4H-SiC in P63mc, Al on Si's site next to Be on Si's site, 4H polytype, charge -1, spin 1, on the hexagonal site of Si and the hexagonal site of Si, about C1 symmetry, nucleus: C with 3 Si at 1.86 to 1.87 Å, with the most spin by DFT-HSE06 (remark: the ground state is unsure) -> A_iso(¹³C) 30.7 MHz, anisotropic ¹³C HFC A_aniso (A∥ = A_iso + 2A_aniso) 23.9 MHz, Voronoi atomic spin population ρ 0.521 electrons, s-orbital spin population in the atom's PAW sphere 0.018 electrons, net p-electron spin within the atom's projector augmented-wave sphere 0.274 electrons